Q: What does r2SCAN+D3(BJ) give for gamma-TiCu (P4/nmm)?
A: The density of states within about 0.2 eV of the Fermi level is 0.568 states/eV per atom and the mean Fermi velocity is 4.024 10⁵ m/s.

Q: What does LDA give for Pb3SiO6 (R-3, rhombohedral)?
A: The formation energy is -1.69 eV per atom.

Q: What does SevenNet-0 (machine-learned potential) give for InK2H5 (P4/mmm, tetragonal)?
A: The formation energy is -0.11 eV per atom.

Q: What does HSE06 give for Sn2AgMgSr (I-4m2, tetragonal) (uniaxial strain ∥ [001]: -3%)?
A: The volume is 26.3 Å³ per atom.

Task: estimate the HSEsol result for CoLa (R-3m, rhombohedral) (remark: without LO-TO splitting).
Answer: highest zone-center phonon frequency 265 cm⁻¹

Q: What does PET-MAD-S 1.6 (machine-learned potential) give for Cu2HgSnTe4 (I-42m) (+0.75% biaxial strain in the (001) plane)?
A: The volume is 30.6 Å³ per atom.

Task: estimate the PBEsol result for ordered Cd2Sn0.5Ge0.5O4 (C2/m, monoclinic) (remark: without LO-TO splitting).
Answer: highest zone-center phonon frequency 614 cm⁻¹

Q: What does PET-MAD-S 1.6 (machine-learned potential) give for ordered AuAlS0.5Te0.5Se (C2, monoclinic) (remark: without LO-TO splitting)?
A: The highest zone-center phonon frequency is 395 cm⁻¹.

Task: estimate the PBEsol result for Ca3SiO5 (P-43m, cubic).
Answer: formation energy -3.03 eV per atom
In the lab, Ca3SiO5 (phase not stated) shows a formation enthalpy of -688.1 kcal/mol (single crystal, 298 K).

Task: estimate the PBEsol result for Al5In2As7 (I-4m2, tetragonal).
Answer: mean electron effective mass 0.08 electron masses

Task: estimate the PBEsol result for CaMgAsBr (P4/nmm).
Answer: mean electron effective mass 0.35 electron masses

Q: What does revTPSS give for NiMo (Pmma, orthorhombic) (under +6.75% shear between [001] and [100])?
A: The density of states within about 0.2 eV of the Fermi level is 0.902 states/eV per atom and the mean Fermi velocity is 3.199 10⁵ m/s.

Task: estimate the MS-B86bl result for ordered Sc0.5In0.5N (P3m1, trigonal).
Answer: volume 15.3 Å³ per atom

Q: What does r2SCAN give for CuMn2As2O8 (P-1)?
A: The largest spin moment on one atom is 4.303 μB.

Q: What does r2SCAN give for PtRh2Zr2Y (I4/mmm, tetragonal) (remark: doubtful: the cell and its end members may not have kept one structure)?
A: The energy of mixing from YZr2Rh3 and YZr2Pt3 in the P4/mmm structure is -6.081 meV/atom.

Task: estimate the PBEsol result for AuZr7 (P4/mmm, tetragonal).
Answer: elastic constant C33 133.0 GPa, elastic constant C44 42.06 GPa, Poisson's ratio (Hill average) 0.350, longitudinal speed of sound in a polycrystal 4.322 km/s, transverse speed of sound in a polycrystal 2.076 km/s and elastic Debye temperature 251.8 K

Task: estimate the r2SCAN0 result for MgBaTe2 (R-3m, rhombohedral).
Answer: volume 34.0 Å³ per atom

Q: What does LDA give for Pb5CdS2Se4 (P1, triclinic) (constrained to the CdHg5S2Se4 lattice)?
A: The calculated smallest direct gap is 0.509 eV.

Q: What does PBEsol give for GaAsO4 (I-4, tetragonal) (remark: doubtful)?
A: The mean distance from the As site to its 4 nearest neighbours is 1.707 Å.

Q: What does PBEsol give for InCd2NaSe3S (Cm, monoclinic)?
A: The hole mass (harmonic mean over directions) is 0.319 m_e, the shear modulus (Hill average) is 11.32 GPa, the Young's modulus (Hill average) is 31.13 GPa, the highest zone-centre vibration of the computed cell is 297.9 cm⁻¹, the energy of mixing from NaCd2InS4 and NaCd2InSe4 in the I-42m structure is 1.130 meV/atom and the Poisson's ratio (Hill average) is 0.375.

Task: estimate the PBEsol result for In2SrSe4 (I422, tetragonal).
Answer: formation energy -0.95 eV per atom

Task: estimate the HSE06 result for Pb5Si2C (Cmm2).
Answer: calculated band gap 0.00 eV

Task: estimate the PBEsol result for B5N4P (I-4, tetragonal).
Answer: static dielectric constant 8.0

Task: estimate the LDA result for AlAgPdHf (F-43m, cubic).
Answer: lowest optical phonon at the zone centre (negative if imaginary) 101.4 cm⁻¹